With r²SCAN, we obtain for AlNTi2 [P6_3/mmc, No. 194] (MAX-phase structure, in shear on (0001) along [2-1-10], other stresses relaxed) an interatomic distance of the most elongated Ti-Al neighbor pair at 0% applied shear strain of 2.822 Å, an interatomic distance of the most elongated Ti-Al neighbor pair at 1.4% applied shear strain of 2.843 Å, an interatomic distance of the most elongated Ti-Al neighbor pair at 3.5% applied shear strain of 2.878 Å, an interatomic distance of the most elongated Ti-Al neighbor pair at 7% applied shear strain of 2.948 Å, an interatomic distance of the most elongated Ti-Al neighbor pair at 10.5% applied shear strain of 3.032 Å and an interatomic distance of the most elongated Ti-Al neighbor pair at 12.2% applied shear strain of 3.080 Å.

With r²SCAN, we obtain for TiAl [P4/mmm] (L10 structure, under a constant hydrostatic tension of 2 GPa, in tension along [001], other stresses relaxed, stress and strain counted from the hydrostatic state) (remark: past the first instability in r2SCAN) a Ti-Al bond length (most elongated bond of this type) under a tensile strain of 35% of 3.347 Å, a Ti-Al bond length (most elongated bond of this type) under a tensile strain of 37.5% of 3.388 Å, a Ti-Al bond length (most elongated bond of this type) under a tensile strain of 40% of 3.429 Å and a Ti-Al bond length (most elongated bond of this type) under a tensile strain of 42.5% of 3.471 Å.